formula & space group & system & functional & remark & result \\
\hline
Ba2Bi3 & No. 71 & (001) surface, outermost layer Ba, subsurface 3 Bi & r2SCAN+rVV10 & - & work function Φ 1.49 eV \\
H-type La2Si2O7 & No. 2 & La(i), in the growth that favours it most & r2SCAN with HSE06 band edges & further charges may be stable & energy of formation for net charge +3 with the electron chemical potential at the VBM -6.79 eV; energy of formation for net charge +2 with the electron chemical potential at the VBM -2.20 eV; energy of formation for net charge +1 with the electron chemical potential at the VBM 2.50 eV \\
LiTaO3 & No. 62 & O(i) & r2SCAN with HSE06 band edges & further charges may be stable & E(0/2-) - E_VBM 2.25 eV; E_CBM - E(0/2-) 2.00 eV \\
Bi2Te3 & No. 12 & - & r2SCAN+rVV10 & - & χ (monolayer) 4.10 eV; monolayer thickness excluding van der Waals radii 6.63 Å; interlayer d-spacing of the bulk 7.64 Å; shortest distance between atoms in adjacent layers 3.77 Å \\
Cu2HgSiSe2S2 & No. 42 & (101) surface, outermost layer S, subsurface Cu2HgSi and, on the other side, outermost layer 2 Se, subsurface S & r²SCAN & - & mean surface energy γ 0.42 J/m2; directionally averaged mean tensile surface stress f -0.1 N/m \\
ZrO2 & - & N migration by the vacancy mechanism, monoclinic, on O's site, paired with a vacancy of O, charge +1 & CCSD(T) embedded in RPA+ & this method missed its lab check & E_mig (within the (1 0 0) plane) 2.24 eV \\
Cu2InGaTe2Se2 & No. 5 & Mg(Ga) & r2SCAN+rVV10 with HSE06 band edges & - & acceptor ionization energy (0/-) 0.03 eV; E_CBM - E(0/-) 0.94 eV \\
SrGeI4 & No. 12 & - & r2SCAN+rVV10 & - & ionisation energy I of the free-standing layer 6.48 eV; χ (monolayer) 3.68 eV; monolayer thickness excluding van der Waals radii 3.63 Å; monolayer strain on release from the crystal 0.0 %; interlayer d-spacing of the bulk 6.93 Å; shortest distance between atoms in adjacent layers 4.14 Å \\
BeAl2SiN4 & No. 121 & Vac(Be) & r2SCAN with HSE06 band edges & - & zero-phonon line for electron capture in charge state -1 2.13 eV; lattice reorganization energy λ (e⁻ capture, initial q = -1) 0.72 eV; mean phonon energy ħω for electron capture at q = -1 89 meV; lower bound on the Huang–Rhys factor S for electron capture in charge state -1 8.1; classical CC-diagram barrier to nonradiative electron trapping by a defect of charge -1 0.68 eV; photoluminescence peak energy for radiative recombination of a conduction-band electron with the defect in charge state -1 1.40 eV \\
Y7Rh3 & No. 186 & (0001) surface, outermost layer a half-occupied layer of Y, subsurface 3 Y & r²SCAN & - & work function Φ 2.95 eV \\
Cs4B9S9 & No. 2 & (001) surface, outermost layer Cs, subsurface S and Cs & r²SCAN & - & calculated surface gap 3.26 eV \\
zircon (ZrSiO4) & - & Vac(O)-Vac(O) associate & PBE0 & - & E(4+/+) - E_VBM 3.78 eV; E(+/0) - E_VBM 4.34 eV; E(0/2-) - E_VBM 6.25 eV; E(2-/3-) - E_VBM 6.58 eV \\